DFT results

crystal, symmetry, case, theory, "distance from the Pd atom to its nearest neighbour, Si (charge +1) [Å]", displacement of the Pd atom from the lattice site (charge +1) [Å], "distance from the Pd atom to its nearest neighbour, Si (charge 0) [Å]", displacement of the Pd atom from the lattice site (charge 0) [Å], "distance from the Pd atom to its nearest neighbour, Si (charge -1) [Å]", displacement of the Pd atom from the lattice site (charge -1) [Å]
4H-SiC, P63mc, "Pd on C's site, on the 2b site with 4 Si neighbours at a mean 1.88 Å", HSE06, 2.25, 0.43, 2.25, 0.50, 2.25, 0.47